Q: What does PBEsol give for Cd2ZnSe2Te (P3m1, No. 156)?
A: The electron effective mass m* is 0.06 m₀.

Q: What does r2SCAN give for Ba2CoPtN (P4/mmm, No. 123) (remark: not the ground state; doubtful)?
A: The mean atomic volume is 23 Å3/atom.

Q: What does r2SCAN+rVV10 give for Ca2Ir2Al (Immm)?
A: The calculated E_gap is 0.0 eV.

Task: estimate the r2SCAN+rVV10 result for C15Bi2O15W3 (P-1) (at 0.5 GPa).
Answer: relative change in volume ΔV/V_0 -3.735 %

Q: What does PBEsol+DMFT give for VW2Se4Te2 (P3m1) (on the lattice of TaW2Se4Te2)?
A: The largest paramagnetic-state d-shell local moment at long times is 0.809 μ_B, the largest instantaneous d-electron local moment is 2.032 μ_B and the effective mass enhancement is 1.600.

Q: What does MACE-MPA-0 (machine-learned potential) give for TiCuNi3Al (Amm2, No. 38)?
A: The formation energy is -0.4 eV per atom.

Q: What does HSE06 give for LaEuAg2Cu2Ge4 (C222, No. 21)?
A: The calculated E_gap is 0.0 eV.

Task: estimate the r2SCAN result for MnRu4Pb3 (I4/mmm, No. 139) (under biaxial strain of +1.6% in the (001) plane).
Answer: net magnetization 0.0 μ_B/atom